Simulation summary

At the DFT-PBEsol level, Cs₃KAg₂Sb₂ (Pm) (remark: doubtful) shows a static dielectric constant of 12. According to DFT-r2SCAN, Ga₂Se₃ (I4₁md) (biaxial ε_∥ = +1.2%, (001) plane) has a static dielectric constant of 8. At the r²SCAN+D4 level, RbNaCd₂P₂ (P4mm) (remark: doubtful) shows a static dielectric constant of 18. At the DFT-PBEsol level, Mg₆CdO₇ (R-3m) shows a static dielectric constant of 12. At the DFT-PBEsol level, rhombohedral Al₄C₃ ([1-100]–[0001] shear strain: +3.38%) shows a static dielectric constant of 17. According to DFT-PBEsol, HfAuGa (F-43m) (remark: doubtful) has a static dielectric constant of 23. At the DFT-PBEsol level, CaBiS₂Br (C2/m) (biaxial ε_∥ = +3%, (010) plane) shows a static dielectric constant of 20. At the DFT-r2SCAN level, ZrSi₃C₄ (P-4m2) (remark: doubtful) shows a static dielectric constant of 14. At the DFT-PBEsol level, KBiTi₂O₆ (P4mm) (remark: doubtful: two programs disagree under PBEsol) shows a static dielectric constant of 77. Measurements on it find a static permittivity of 500 (tetragonal, along c, 298 K). At the DFT-PBEsol level, K₂MgSiS₄ (I-42m) shows a static dielectric constant of 8. According to DFT-r2SCAN, Ba₃Sr₄O₇ (Immm) (uniaxially strained by -3.6% along [001]) has a static dielectric constant of 65. At the DFT-PBEsol level, ordered Ba₀.₅Sr₀.₅Te (P4/mmm) (at a pressure of 3 GPa) (remark: doubtful) shows a static dielectric constant of 12. According to DFT-PBEsol, Cu₂B₂S₃Se (C2) (biaxial ε_∥ = +2%, (001) plane) has a static dielectric constant of 10. At the DFT-r2SCAN level, RbKAuAs (P21/m) (-0.75% biaxial strain in the (010) plane) (remark: doubtful) shows a static dielectric constant of 11. According to DFT (LDA), rock-salt PbTe (Fm-3m) (remark: doubtful) has a static dielectric constant of 154. Experimentally, PbTe (Fm-3m) has a static permittivity of 414 (rock salt). At the DFT-r2SCAN level, Sr₂RuH₆ (Fm-3m) (biaxial ε_∥ = +3%, (001) plane) shows a static dielectric constant of 11. According to DFT-r2SCAN, Li₂LuO₆Cl (R-3) (at a pressure of 8 GPa) has a static dielectric constant of 14. At the r²SCAN+D3(BJ) level, ordered BaTe₀.₇₅Se₀.₂₅ (Pm-3m) shows a static dielectric constant of 13. According to DFT-PBEsol, InGaAl₃P₅ (Imm2) has a static dielectric constant of 12. At the DFT-PBEsol level, NaLa₂TaS₅O (P1) (remark: doubtful) shows a static dielectric constant of 25. At the DFT-PBEsol level, Ba₃In₂As₃P (C2) (remark: doubtful) shows a static dielectric constant of 22. According to DFT-PBEsol, CdSiO3 (R-3) has a static dielectric constant of 12. According to DFT-r2SCAN, ZnGeO₃ ilmenite (ε_biax = +3% in the (11-20) plane, all other strains zero) has a static dielectric constant of 19. According to DFT-PBEsol, Mg2Si2PSbAs2 (C2) (-3% biaxial strain in the (001) plane) (remark: doubtful) has a static dielectric constant of 14. According to DFT-PBEsol, Cs₂NaRhI₄Br₂ (C2/m) (in the unit cell of Rb₂NaRhI₄Br₂) has a static dielectric constant of 8. According to DFT-PBEsol, Rb₂MgGeTe₄ (I-42m) (ε_biax = +1.6% in the (100) plane, all other strains zero) (remark: doubtful) has a static dielectric constant of 10. At the DFT-PBEsol level, Ca₂MgS₃ (P-3m1) shows a static dielectric constant of 13. At the DFT-PBEsol level, SrLa₂SnO₆ (R-3) (uniaxial strain ∥ [11-20]: -4.5%, transverse dimensions constant) shows a static dielectric constant of 22. According to DFT-r2SCAN, Na2AgF3 (Immm) has a static dielectric constant of 7. At the DFT-r2SCAN level, SrZn₂O₃ (Immm) shows a static dielectric constant of 21. At the DFT-PBEsol level, K₂AsF₅ (I4mm) shows a static dielectric constant of 8. According to DFT-PBEsol, Na₄ZnAs₂ (R-3m) (remark: doubtful) has a static dielectric constant of 10.